Simulation summary

When diamond-structure Si (Fd-3m) in which Al replaces 1.85% of the atoms (N_Al = 9.2×10²⁰ cm⁻³) (neutral dopants in a periodic supercell, undoped r2SCAN lattice parameters, without SOC) is calculated with LAK on r2SCAN geometries (remark: the same calculation in HSE06 missed its lab check), the calculated energy gap change of the dopant-free host with an equal number of holes in a homogeneous neutralizing background is 0.019 eV, the Drude effective mass of the pure host with as many valence-band holes on a homogeneous negative background is 0.389 m₀ and the unscreened free-carrier plasma energy of the dopant-free host under p-type jellium doping to the same carrier concentration is 1.80 eV. We ran TASK on r2SCAN geometries on F-43m InP with [Mg_In] = 1.2×10²¹ cm⁻³ (6.25% of In sites) (periodic impurity array (q = 0), undoped r2SCAN+rVV10 latt. params., w/o SOC) (remark: the same calculation in HSE06 missed its lab check) and found that its calculated energy gap change of the dopant-free host with an equal number of holes in a homogeneous neutralizing background is 0.029 eV, its blue shift of the absorption edge of the undoped host at the same hole concentration in jellium is 0.529 eV, its Drude effective mass of the pure host with as many valence-band holes on a homogeneous negative background is 0.526 m₀ and its unscreened free-carrier plasma energy of the dopant-free host under p-type jellium doping to the same carrier concentration is 1.79 eV. We ran HSE06 on r2SCAN+rVV10 geometries on 2H-WS2 (P63/mmc) with Nb on 3.12% of the W sites (5.7×10²⁰ cm⁻³) (bulk layered crystal, periodic array of neutral dopants, at the undoped r2SCAN+rVV10 lattice, no spin-orbit coupling) (remark: this method missed its lab check) and found that its calculated energy gap change of the dopant-free host with an equal number of holes in a homogeneous neutralizing background is -0.045 eV, its Drude effective mass of the pure host with as many valence-band holes on a homogeneous negative background is 0.694 m₀ and its unscreened free-carrier plasma energy of the dopant-free host under p-type jellium doping to the same carrier concentration is 1.07 eV. When As-doped 3C-SiC (F-43m) with 3.7% of the Si sites substituted (1.8×10²¹ cm⁻³) (neutral dopants in a periodic supercell, undoped r2SCAN lattice parameters, without SOC) is calculated with TASK on r2SCAN geometries (remark: the same calculation in HSE06 missed its lab check), the calculated change in E$_g$ on adding as many electrons to the undoped host in jellium is -0.053 eV, the optical effective mass m*$_{opt}$ of the dopant-free host with as many extra electrons and a uniform neutralizing background is 0.354 m₀ and the unscreened plasma energy ħω_p of the undoped host at the same electron density in jellium is 2.64 eV. When InGaZnO4 (R3m) with F on 2.78% of the O sites (1.4×10²¹ cm⁻³) (crystal with Ga and Zn in separate layers, periodic array of neutral dopants, site beside 1 Ga and 3 Zn, at the undoped r2SCAN lattice, site symmetry m, no spin-orbit coupling) is calculated with LAK on r2SCAN geometries (remark: the same calculation in HSE06 missed its lab check; another form is close in energy, and other methods may prefer it), the calculated change in E$_g$ on adding as many electrons to the undoped host in jellium is 0.017 eV, the optical gap widening in a charged cell of the undoped host with as many extra electrons and a uniform positive background is 1.343 eV, the optical effective mass m*$_{opt}$ of the dopant-free host with as many extra electrons and a uniform neutralizing background is 0.465 m₀ and the unscreened plasma energy ħω_p of the undoped host at the same electron density in jellium is 2.01 eV. We ran HSE06 on r2SCAN geometries on F-43m InAs with [Si_In] = 1.1×10²¹ cm⁻³ (6.25% of In sites) (periodic impurity array (q = 0), undoped r2SCAN+rVV10 latt. params., w/o SOC) (remark: this method missed its lab check) and found that its calculated change in E$_g$ on adding as many electrons to the undoped host in jellium is -0.055 eV. We ran r2SCAN meta-GGA on Sb-doped InGaZnO$_4$ (R3m, 6.25% of Zn sites, 7.7×10²⁰ cm⁻³) (non-SOC calculation, crystal with distinct Ga and Zn layers, ordered array of charge-neutral dopants, local symmetry C$_s$, undoped lattice constants from r2SCAN) (remark: the same calculation in HSE06 missed its lab check) and found that its calculated change in E$_g$ on adding as many electrons to the undoped host in jellium is -0.001 eV, its optical gap widening in a charged cell of the undoped host with as many extra electrons and a uniform positive background is 1.007 eV, its optical effective mass m*$_{opt}$ of the dopant-free host with as many extra electrons and a uniform neutralizing background is 0.390 m₀ and its unscreened plasma energy ħω_p of the undoped host at the same electron density in jellium is 1.65 eV. We ran HSE06 on r2SCAN geometries on GaN (P63mc) with Ge on 2.08% of the Ga sites (9.2×10²⁰ cm⁻³) (periodic array of neutral dopants, at the undoped r2SCAN lattice, no spin-orbit coupling) (remark: this method missed its lab check) and found that its calculated change in E$_g$ on adding as many electrons to the undoped host in jellium is -0.102 eV, its optical gap widening in a charged cell of the undoped host with as many extra electrons and a uniform positive background is 1.250 eV, its optical effective mass m*$_{opt}$ of the dopant-free host with as many extra electrons and a uniform neutralizing background is 0.399 m₀ and its unscreened plasma energy ħω_p of the undoped host at the same electron density in jellium is 1.78 eV. When GaAs (F-43m) with C on 3.7% of the As sites (8.1×10²⁰ cm⁻³) (periodic array of neutral dopants, at the undoped r2SCAN lattice, no spin-orbit coupling) is calculated with r2SCAN meta-GGA (remark: the same calculation in HSE06 missed its lab check), the calculated energy gap change of the dopant-free host with an equal number of holes in a homogeneous neutralizing background is 0.007 eV, the blue shift of the absorption edge of the undoped host at the same hole concentration in jellium is 0.477 eV, the Drude effective mass of the pure host with as many valence-band holes on a homogeneous negative background is 0.415 m₀ and the unscreened free-carrier plasma energy of the dopant-free host under p-type jellium doping to the same carrier concentration is 1.64 eV. We ran HSE06 on r2SCAN geometries on P-doped 3C-SiC (F-43m) with 3.12% of the Si sites substituted (1.5×10²¹ cm⁻³) (neutral dopants in a periodic supercell, undoped r2SCAN lattice parameters, without SOC) (remark: this method missed its lab check) and found that its calculated change in E$_g$ on adding as many electrons to the undoped host in jellium is -0.052 eV, its optical effective mass m*$_{opt}$ of the dopant-free host with as many extra electrons and a uniform neutralizing background is 0.358 m₀ and its unscreened plasma energy ħω_p of the undoped host at the same electron density in jellium is 2.41 eV. When Ge-doped β-Ga$_2$O$_3$ (C2/m, 4.17% of Ga sites substituted, 1.6×10²¹ cm⁻³) (uncharged dopants in a regular array, each next to 4 oxygen atoms, r2SCAN lattice as before doping, mirror-only site symmetry, SOC ignored) is calculated with HSE06 on r2SCAN geometries (remark: this method missed its lab check; another form is close in energy, and other methods may prefer it), the calculated change in E$_g$ on adding as many electrons to the undoped host in jellium is -0.168 eV, the optical gap widening in a charged cell of the undoped host with as many extra electrons and a uniform positive background is 1.290 eV, the optical effective mass m*$_{opt}$ of the dopant-free host with as many extra electrons and a uniform neutralizing background is 0.450 m₀ and the unscreened plasma energy ħω_p of the undoped host at the same electron density in jellium is 2.20 eV. When Si$_3$Ge in the P-4m2 structure with 4.17% B occupancy of the Si sublattice (1.5×10²¹ cm⁻³) (ordered alloy, periodic array of neutral dopants, site beside 4 Si, at the undoped r2SCAN lattice, site symmetry -42m, no spin-orbit coupling) is calculated with LAK on r2SCAN geometries (remark: the same calculation in HSE06 missed its lab check; another form is close in energy, and other methods may prefer it), the calculated energy gap change of the dopant-free host with an equal number of holes in a homogeneous neutralizing background is 0.030 eV, the Drude effective mass of the pure host with as many valence-band holes on a homogeneous negative background is 0.391 m₀ and the unscreened free-carrier plasma energy of the dopant-free host under p-type jellium doping to the same carrier concentration is 2.31 eV. We ran LAK on r2SCAN geometries on Si$_3$Ge in the P-4m2 structure with 4.17% In occupancy of the Si sublattice (1.5×10²¹ cm⁻³) (ordered alloy, periodic array of neutral dopants, site beside 2 Si and 2 Ge, at the undoped r2SCAN lattice, site symmetry mm2, no spin-orbit coupling) (remark: the same calculation in HSE06 missed its lab check; another form is close in energy, and other methods may prefer it) and found that its calculated energy gap change of the dopant-free host with an equal number of holes in a homogeneous neutralizing background is 0.030 eV, its Drude effective mass of the pure host with as many valence-band holes on a homogeneous negative background is 0.391 m₀ and its unscreened free-carrier plasma energy of the dopant-free host under p-type jellium doping to the same carrier concentration is 2.31 eV. We ran LAK on r2SCAN geometries on hexagonal SiC (4H, P6₃mc) with 1.0×10²¹ N atoms/cm³ occupying 2.08% of the C positions (charge-neutral periodic doping, quasicubic site bonded to 4 silicon atoms, cell fixed to the undoped r2SCAN lattice, dopant site symmetry 3m, no spin-orbit interaction) (remark: the same calculation in HSE06 missed its lab check; another form is close in energy, and other methods may prefer it) and found that its calculated change in E$_g$ on adding as many electrons to the undoped host in jellium is -0.025 eV, its optical effective mass m*$_{opt}$ of the dopant-free host with as many extra electrons and a uniform neutralizing background is 0.441 m₀ and its unscreened plasma energy ħω_p of the undoped host at the same electron density in jellium is 1.77 eV. When Cl-doped 2H-WS$_2$ (P63/mmc) with 2.08% of S sites substituted (7.7×10²⁰ cm⁻³) (bulk layered structure, periodically repeated neutral impurities, r2SCAN+rVV10 lattice of the pure host, spin-orbit coupling not included) is calculated with r2SCAN on r2SCAN+rVV10 geometries (remark: the same calculation in HSE06 missed its lab check), the calculated change in E$_g$ on adding as many electrons to the undoped host in jellium is -0.003 eV. We ran HSE06 on r2SCAN geometries on InP (F-43m) with Cd on 3.7% of the In sites (7.3×10²⁰ cm⁻³) (periodic array of neutral dopants, at the undoped r2SCAN+rVV10 lattice, no spin-orbit coupling) (remark: this method missed its lab check) and found that its calculated energy gap change of the dopant-free host with an equal number of holes in a homogeneous neutralizing background is -0.012 eV, its blue shift of the absorption edge of the undoped host at the same hole concentration in jellium is 0.377 eV, its Drude effective mass of the pure host with as many valence-band holes on a homogeneous negative background is 0.496 m₀ and its unscreened free-carrier plasma energy of the dopant-free host under p-type jellium doping to the same carrier concentration is 1.42 eV.